Compound; Space group; expt.; Functional; Remark; Formation energy [eV/atom]
ZnSb₂S; R3m, #160; -; PET-OMAD-S+D3(BJ) (machine-learned potential); -; -0.23
Al₃Mn₂Hf₂; P6/mmm, #191; -; LDA; not the ground state; -0.06
Mo₃WC₄; Pmm2, #25; -; PBEsol; -; -0.23
PbCa₃O₅; P-43m, #215; -; MACE-MPA-0 (machine-learned potential); -; -2.24
GaIr₂Sr₂Ge; P4mm, #99; -; MS2; doubtful: it includes the strain energy of another functional's geometry; -0.52
HfSi; P6₃/mmc, #194; HfSi (Pnma): formation enthalpy -142 kJ/mol (298 K); r2SCAN; -; -0.21
InZnZrHf; P4mm, #99; -; PBEsol; -; -0.27
Zn₃MgS₄; P3m1, #156; -; LDA; -; -1.04
RhZr₂Y; P4mm, #99; -; SCAN; -; -0.43
In₆Cu₃Hf₂La; C2/m, #12; -; SOGGA; -; -0.14
La₃Ba; P4/mmm, #123; -; LAK; doubtful: it includes the strain energy of another functional's geometry; 0.12
Zr₄B₂SnGe; P-6m2, #187; -; r2SCAN-L; -; -0.62
SnGeSi; Imm2, #44; -; PBEsol; -; 0.09
HfVPt2; Imma; -; WC; -; -0.61
Y2Hf2RuIr3; I4mm; -; r2SCAN; -; -0.89
Ni₂WTa₃; Fmm2, #42; -; PBEsol; -; -0.18